* ordered Sc0.25Ga0.5Al0.25N (P-42m), cadmium at the aluminum position, sublattice concentration 1/4: PET-OMat-S (machine-learned potential) substitution energy 4.46 eV
* InBP2 (R3m), Te substituting for P (4-fold site), 1 in 14: r²SCAN substitution energy 2.09 eV
* WMoTe4 (P-6m2), Fe substituting for Mo, 1 in 4: PET-OMat-S (machine-learned potential) (remark: doubtful: it includes the strain energy of another functional's geometry) substitution energy 1.35 eV
* wurtzite aluminum nitride (P63mc), scandium at the aluminum position, sublattice concentration 1/18: revPBE (remark: doubtful: it includes the strain energy of another functional's geometry) substitution energy -0.07 eV
* TaMoS2Se2 (P3m1), bismuth at the selenium position (next to 3 Mo), sublattice concentration 1/8: rVV10 substitution energy 1.93 eV
* BAl3P2As2 (P3m1), lead at the boron position, sublattice concentration 1/4: PET-OMAD-S (machine-learned potential) substitution energy -0.19 eV
* ordered Si0.125Ge0.875 (P-43m), phosphorus at the germanium position (next to 4 Ge), sublattice concentration 1/56: PET-OMat-S (machine-learned potential) substitution energy 0.15 eV
* spinel CdGa2O4 (Fd-3m), Pb substituting for Ga, 1 in 8: GGA-PBE substitution energy 3.08 eV